Computed values

[a mean-field microkinetic model on rev-vdW-DF2 (worse than guessing on published processes)] thermal ALD of CoSi2 on Si-terminated CoSi2(111) from Co(acac)3, then SiCl4, then H2, doses: 10 Pa for 2 s then 100 Pa for 10 s then 100 Pa for 10 s, with 5 s purges, acac: acetylacetonate (remark: this model missed its lab check; growth from the precursor alone may be false; the model has no sink for the precursor's carbon, so any that stays limits growth; no growth of CoSi2, with solid SiO2 favoured; that may be false, as this functional puts deposition too far uphill; not yet steady): net Co growth per cycle (200 °C) = 0.0072 atoms/nm², net Si growth per cycle (200 °C) = 0.0066 atoms/nm², net Co growth per cycle (300 °C) = 0.033 atoms/nm², net Si growth per cycle (300 °C) = 0.033 atoms/nm²
[a mean-field microkinetic model on optB88-vdW//rev-vdW-DF2 (worse than guessing on published processes)] thermally activated (plasma-free) ALD of CoSi on CoSi(100) exposing both Co and Si, half-cycles in the order Co(CO)3(NO), SiH2I2, doses: 10 Pa for 2 s then 100 Pa for 10 s, with 5 s purges (remark: this model missed its lab check; growth from the precursor alone may be false; the model has no sink for the precursor's carbon, so any that stays limits growth; some by-products' volatility is assumed; saturation is unsure, as dense layers rebuild the surface; self-limited growth, off the film's composition, with solid SiO2 favoured; the amount may depend on the film's assumed reach): net Co growth per cycle (400 °C) = 13 atoms/nm², net Si growth per cycle (400 °C) = 25 atoms/nm²